## ErScP₂O₈ (No. 119)
PBEsol results
remark: doubtful: the run may have ended in a false, metastable or unconverged electronic or spin state
E_f: -2.99 eV atom⁻¹

## SrCoRh4P2 (Immm)
r2SCAN results
E_f: -0.68 eV atom⁻¹